Simulation summary

Cu2Hg0.25Fe0.75SiS4 (space group Pmn21), random alloy; r2SCAN meta-GGA; cell volume per atom 18.2 Å³/atom